{"compound": "Li1 O2", "space_group": "Pbca", "system": "(001) slab, 3.7-Å-thick slab", "method": "GGA-PBEsol", "ionization potential [eV]": 6.02}
{"compound": "As2 Ba1 Se6 Te2", "space_group": "P-1", "system": "(110) slab, 13.0-Å-thick slab", "method": "HSEsol", "ionization potential [eV]": 5.30}